dehydrated amorphous SiO₂ with strained, exposed Si sites and 1.4 free OH/nm², N atom (in C2H8NSi; bonded to 2 C and Si) of reacted SiH3(NMe2) (split into C2H8NSi (on O) and H (on Si)), 0.69 nm⁻² coverage
functional: r²SCAN+rVV10
remark: one small patch, and a learned potential made the glass; the surface is metastable, as it has a lower form; other products may be lower
shortest N-C bond distance: 1.45 Å
max. N-C bond distance: 1.46 Å
interatomic distance between bonded N and Si atoms: 1.71 Å
z coordinate relative to the highest non-hydrogen atom of the slab without adsorbate: 0.8 Å